Bi substituting for Sn in HfSnS2Se2 in P3m1 (1 out of 4) was studied in PBE (remark: doubtful: the moment doesn't fit the electron count, so bands are partly filled on this k-mesh), where its net spin moment of the cell equals 0.552 μB and its largest spin moment on one atom equals 0.079 μB. Within PW91, O substituting for F in VF2 in P42/mnm (under +0.5% of biaxial strain in the (001) plane, 1 in 16) is found to have a net spin moment of the cell of 23 μB and a largest spin moment on one atom of 2.716 μB. Within PBEsol, Ga substituting for Cd in cadmium magnesium sulfide CdMgS2 in P3m1 (1 out of 9) (remark: doubtful) is found to have a net spin moment of the cell of 0.005 μB and a largest spin moment on one atom of 0.001 μB. Pt substituting for Li in Li2PNO6 in R32 (with 7.14% platinum) was studied in r2SCAN, where its net spin moment of the cell equals 1 μB and its largest spin moment on one atom equals 0.808 μB. Within LDA, a neutral In antisite on the Se site in In4Te2SeS in P3m1 (32-atom simulation cell) (remark: doubtful: the moment doesn't fit the electron count, so bands are partly filled on this k-mesh) is found to have a net spin moment of the cell of 0.553 μB and a largest spin moment on one atom of 0.140 μB. Within revPBE+D3, a neutral vacant Zn site in spinel zinc gallium oxide in Fd-3m (28-atom simulation cell) is found to have a net spin moment of the cell of 2 μB and a largest spin moment on one atom of 0.455 μB. Within vdW-DF-cx, a neutral native As interstitial in InAlPAs in R3m (-1.5% biaxial strain in the (0001) plane of the ordered structure, 28-atom supercell) (remark: doubtful: the moment doesn't fit the electron count, so bands are partly filled on this k-mesh) is found to have a net spin moment of the cell of 0.716 μB and a largest spin moment on one atom of 0.225 μB. O substituting for N in Mg2SnSiN4 in I-4 (1 out of 16) was studied in PBE (remark: doubtful: the moment doesn't fit the electron count, so bands are partly filled on this k-mesh), where its net spin moment of the cell equals 0.779 μB and its largest spin moment on one atom equals 0.185 μB. A neutral vacant Ta site (6-fold site) in lanthanum aluminum tantalum oxide LaAlTa2O8 in C2 (36-atom simulation cell) was studied in RPBE, where its net spin moment of the cell equals 1 μB and its largest spin moment on one atom equals 0.143 μB. Ta substituting for Ti in tetragonal perovskite lead titanium oxide (with 25% tantalum) was studied in r2SCAN (remark: doubtful), where its net spin moment of the cell equals 0.125 μB and its largest spin moment on one atom equals 0.053 μB. Within r2SCAN, a neutral vacant F site in rutile magnesium difluoride in P42/mnm (24-atom simulation cell) (remark: doubtful) is found to have a net spin moment of the cell of 1 μB and a largest spin moment on one atom of 0.038 μB. A neutral vacant Mn site in manganese(II) titanate (MnTiO3) in R3c (40-atom simulation cell) was studied in r2SCAN, where its net spin moment of the cell equals 3 μB and its largest spin moment on one atom equals 4.434 μB. Neutral Li in an interstitial position in B4NP3 in Pmm2 (32-atom simulation cell) was studied in PBE (remark: doubtful), where its net spin moment of the cell equals 0.179 μB and its largest spin moment on one atom equals 0.005 μB. Within PBEsol, neutral F in an interstitial position in indium gallium aluminum oxide InGaAl2O6 in P1 (30-atom simulation cell) (remark: doubtful: it relaxed to a cell whose proportions differ from the given one's by over 8%) is found to have a net spin moment of the cell of 1 μB and a largest spin moment on one atom of 0.374 μB. Within MS2, a neutral vacant Si site (site 1 of 2) in GeSi3O8 in C2 (24-atom simulation cell) is found to have a net spin moment of the cell of 4 μB and a largest spin moment on one atom of 0.794 μB. A neutral vacant P site (next to 1 Ga and 3 In) in indium gallium phosphide In2GaP3 in P3m1 (+0.5% biaxial strain in the (0001) plane (cubic {111}), 24-atom supercell) was studied in PBEsol (remark: doubtful), where its net spin moment of the cell equals 0.441 μB and its largest spin moment on one atom equals 0.044 μB. Within r2SCAN+rVV10, Au substituting for Pt (6-fold site) in potassium platinum selenide KPt2Se3 in R-3m (1 out of 8) (remark: doubtful) is found to have a net spin moment of the cell of 1 μB and a largest spin moment on one atom of 0.193 μB. N substituting for O (site 3 of 4) in copper gallium tungsten oxide CuGaW2O8 in P2 (with 3.12% nitrogen) was studied in r2SCAN, where its net spin moment of the cell equals 1 μB and its largest spin moment on one atom equals 0.313 μB. A neutral C vacancy (site 3 of 6) in SnSi5C6 in P3m1 (36-atom cell) was studied in r2SCAN (remark: doubtful), where its net spin moment of the cell equals 0.408 μB and its largest spin moment on one atom equals 0.041 μB. A neutral vacant O site (3-fold site) in magnesium metavanadate (MgV2O6) in C2/m (27-atom simulation cell) was studied in PBE, where its net spin moment of the cell equals 2 μB. Within PBEsol, neutral H in an interstitial position in gallium(III) phosphide (GaP) (32-atom simulation cell) (remark: doubtful: the moment doesn't fit the electron count, so bands are partly filled on this k-mesh) is found to have a net spin moment of the cell of 0.850 μB and a largest spin moment on one atom of 0.033 μB. A neutral Sn interstitial in TiSnS3Se in P3m1 (24-atom cell) was studied in r2SCAN (remark: doubtful: the moment doesn't fit the electron count, so bands are partly filled on this k-mesh), where its net spin moment of the cell equals 1.46 μB and its largest spin moment on one atom equals 0.462 μB. Sn substituting for As in Mg3AsSb in Pm (1 out of 6) was studied in r2SCAN (remark: doubtful: the moment doesn't fit the electron count, so bands are partly filled on this k-mesh), where its net spin moment of the cell equals 0.778 μB and its largest spin moment on one atom equals 0.288 μB. Br substituting for S (3-fold site) in Sb2S3 in C2/m (1 in 18) was studied in vdW-DF-cx (remark: doubtful), where its net spin moment of the cell equals 0.385 μB and its largest spin moment on one atom equals 0.140 μB.